Simulation summary

Hg2CdZnS4 [I-42m], F on S's site
functional: r²SCAN with HSE06 band edges
remark: further charges may be stable
transition level above valence band (+1/-1): 1.31 eV
transition level below conduction band (+1/-1): 0.05 eV

PdSeO4 [C2/c], Nd on Pd's site
functional: DD-RSH-CAM
remark: 4f levels left out
transition level above valence band (+1/-1): 3.59 eV
transition level below conduction band (+1/-1): 1.99 eV

Cu2MgTiS4 [#121], substitutional Li impurity at the Mg site (Li_Mg)
functional: r²SCAN with HSE06 band edges
transition level above valence band (0/-1): 0.16 eV
transition level below conduction band (0/-1): 1.79 eV

Mg3BN3 [#194], substitutional Al impurity at the Mg site (Al_Mg), 2b (0, 0, 0.25)
functional: HSE06
transition level above valence band (+1/0): 2.46 eV
transition level below conduction band (+1/0): 0.07 eV

Ba2SiSe4 [#11], interstitial Si (Si_i)
functional: HSE06
transition level above valence band (+4/+2): 0.12 eV
transition level below conduction band (+4/+2): 3.13 eV
transition level above valence band (+2/0): 1.46 eV
transition level below conduction band (+2/0): 1.79 eV
transition level above valence band (0/-1): 1.90 eV
transition level below conduction band (0/-1): 1.35 eV

Cd4OS3 [#31], S vacancy defect (v_S), 2a (0, 0.15, 0.61)
functional: r²SCAN with HSE06 band edges
remark: further charges may be stable
transition level above valence band (+2/0): 1.45 eV
transition level below conduction band (+2/0): 0.32 eV

Zn3Se2S [#9], substitutional Gd impurity at the Zn site (Gd_Zn), 4a (0, 0.08, 0)
functional: HSE06
remark: 4f levels left out
transition level above valence band (+1/0): 2.65 eV
transition level below conduction band (+1/0): 0.03 eV

orthorhombic ZnSiN2, N-on-Zn antisite (N_Zn)
functional: HSE06
transition level above valence band (+2/+1): 0.70 eV
transition level below conduction band (+2/+1): 4.13 eV
transition level above valence band (+1/0): 1.90 eV
transition level below conduction band (+1/0): 2.93 eV
transition level above valence band (0/-1): 2.37 eV
transition level below conduction band (0/-1): 2.46 eV

orthorhombic Ba2SiO4, interstitial O (O_i)
functional: r²SCAN with HSE06 band edges
remark: further charges may be stable
transition level above valence band (+1/0): 1.12 eV
transition level below conduction band (+1/0): 5.30 eV
transition level above valence band (0/-2): 2.95 eV
transition level below conduction band (0/-2): 3.47 eV

Bi4(P2Se6)3 [#2], substitutional F impurity at the Se site (F_Se), atomic position 2i: 0.17, 0.78, 0.3
functional: r²SCAN+rVV10 with HSE06 band edges
remark: further charges may be stable
transition level above valence band (+1/-1): 1.42 eV
transition level below conduction band (+1/-1): 0.63 eV

Al2O3 [#60], substitutional Dy impurity at the Al site (Dy_Al)
functional: HSE06
remark: 4f levels left out
transition level above valence band (+1/0): 0.63 eV
transition level below conduction band (+1/0): 6.86 eV

luzonite Ga3AlAs4 [P-43m], C on As's site
functional: HSE06
transition level above valence band (0/-1): 0.04 eV
transition level below conduction band (0/-1): 1.62 eV

InGaO3 [#148], O vacancy defect (v_O)
functional: HSE06
remark: further charges may be stable
transition level above valence band (+2/+1): 2.80 eV
transition level below conduction band (+2/+1): 0.62 eV
transition level above valence band (+1/0): 2.82 eV
transition level below conduction band (+1/0): 0.60 eV

Au2O3 [Fdd2], Au-site Nd
functional: HSE06
remark: 4f levels left out
transition level above valence band (+1/0): 0.59 eV
transition level below conduction band (+1/0): 1.93 eV

BiCuO2 [#11], interstitial H atom (H_i)
functional: HSE06
remark: further charges may be stable
transition level above valence band (+1/-1): 1.72 eV
transition level below conduction band (+1/-1): 0.11 eV

HfZrO4 [#7], complex formed by a substitutional Ga impurity at the Hf site and a substitutional W impurity at the Hf site (Ga_Hf–W_Hf), ordered alloy structure
functional: HSE06
remark: some electrons of Ga_Hf–W_Hf(-4) may be the host's own; a level of Ga_Hf–W_Hf may be missing
transition level above valence band (-2/-4): 5.13 eV
transition level below conduction band (-2/-4): 0.46 eV

MgSnAsP [#24], substitutional Sb impurity at the Sn site (Sb_Sn)
functional: HSE06
transition level above valence band (+1/0): 1.46 eV
transition level below conduction band (+1/0): 0.25 eV

BiTa7O19 [P-6c2], Ta on Bi's site
functional: r²SCAN with HSE06 band edges
transition level above valence band (+2/+1): 3.53 eV
transition level below conduction band (+2/+1): 0.88 eV
transition level above valence band (+1/0): 4.35 eV
transition level below conduction band (+1/0): 0.07 eV

BaAgAs [#194], substitutional C impurity at the As site (C_As)
functional: r²SCAN+rVV10 with HSE06 band edges
transition level above valence band (0/-1): 0.01 eV
transition level below conduction band (0/-1): 0.68 eV

sulvanite-type Cu3TaS4 [P-43m], Ta vacancy
functional: HSE06
remark: further charges may be stable
transition level above valence band (0/-1): 0.91 eV
transition level below conduction band (0/-1): 2.01 eV
transition level above valence band (-1/-2): 1.86 eV
transition level below conduction band (-1/-2): 1.06 eV
transition level above valence band (-2/-3): 2.72 eV
transition level below conduction band (-2/-3): 0.20 eV

Ag2HgGeS4 [#121], Ge-on-Hg antisite (Ge_Hg)
functional: HSE06
remark: further charges may be stable
transition level above valence band (+2/0): 0.59 eV
transition level below conduction band (+2/0): 0.64 eV

Sr2ZnS3 [#62], S vacancy defect (v_S), 4c site (0.37, 0.25, 0.57)
functional: DD-RSH-CAM
remark: further charges may be stable
transition level above valence band (+2/+1): 2.22 eV
transition level below conduction band (+2/+1): 1.85 eV
transition level above valence band (+1/0): 2.39 eV
transition level below conduction band (+1/0): 1.68 eV

LaInS3 [#62], substitutional N impurity at the S site (N_S), 4c site (0.48, 0.25, 0.12)
functional: r²SCAN with HSE06 band edges
transition level above valence band (+1/-1): 0.82 eV
transition level below conduction band (+1/-1): 0.97 eV

SrThBr6 [#51], Sr-on-Th antisite (Sr_Th)
functional: r²SCAN+rVV10 with HSE06 band edges
remark: further charges may be stable
transition level above valence band (-1/-2): 1.15 eV
transition level below conduction band (-1/-2): 2.66 eV

monoclinic Ga2O3, complex formed by a substitutional C impurity at the O site and a substitutional Ti impurity at the Ga site (C_O–Ti_Ga)
functional: HSE06
transition level above valence band (+3/+1): 1.99 eV
transition level below conduction band (+3/+1): 2.20 eV
transition level above valence band (+1/-1): 3.23 eV
transition level below conduction band (+1/-1): 0.95 eV

CuCdGaS3 [Cm], Mg on Ga's site
functional: r²SCAN with HSE06 band edges
transition level above valence band (0/-1): 0.53 eV
transition level below conduction band (0/-1): 0.89 eV

barite-type SrSO4, substitutional C impurity at the O site (C_O), 4c site (0.41, 0.25, 0.91)
functional: HSE06
transition level above valence band (+2/0): 2.94 eV
transition level below conduction band (+2/0): 5.15 eV
transition level above valence band (0/-1): 4.69 eV
transition level below conduction band (0/-1): 3.41 eV
transition level above valence band (-1/-2): 4.76 eV
transition level below conduction band (-1/-2): 3.34 eV

Sr3Ga4O9 [P-1], Si on Ga's site, site 2i at 0.25 0.75 0.44
functional: r²SCAN with HSE06 band edges
transition level above valence band (+1/0): 4.58 eV
transition level below conduction band (+1/0): 0.06 eV

diamond cubic Si [#227], complex formed by a substitutional Sb dopant and an interstitial C atom (Sb_Si–C_i)
functional: r2SCAN
transition level above valence band (+2/+1): -0.16 eV
transition level above valence band (+1/0): 0.37 eV
transition level above valence band (0/-1): 0.79 eV

Mg6Se5S [#12], interstitial Mg (Mg_i)
functional: HSE06
remark: further charges may be stable
transition level above valence band (+2/+1): 2.53 eV
transition level below conduction band (+2/+1): 0.25 eV

stannite CuZn2InSe4, Cu vacancy defect (v_Cu)
functional: r²SCAN with HSE06 band edges
transition level above valence band (0/-1): 0.06 eV
transition level below conduction band (0/-1): 1.37 eV

Pb2ZrTiO6 [#160], Zr vacancy defect (v_Zr)
functional: r²SCAN with HSE06 band edges
transition level above valence band (+2/+1): 0.16 eV
transition level below conduction band (+2/+1): 3.72 eV
transition level above valence band (+1/0): 0.80 eV
transition level below conduction band (+1/0): 3.09 eV
transition level above valence band (0/-4): 0.84 eV
transition level below conduction band (0/-4): 3.04 eV